Calculated properties

PBEsol on HSE06 geometries run on monoclinic HfO₂, silicon–oxygen defect pair (Si_{Hf}–Oᵢ), charge -1, spin 1/2, about C1 symmetry, nucleus: Hf with 7 O at 2.06 to 2.20 Å, 2.14 Å from the atom with the most spin (remark: this charge is never the stable one; the isotropic part lacks core polarization) finished: ¹⁷⁷Hf Fermi contact hyperfine interaction = -7.49 MHz, ¹⁷⁷Hf dipolar HFC A_dip (A∥ = A_iso + 2A_dip) = 0.82 MHz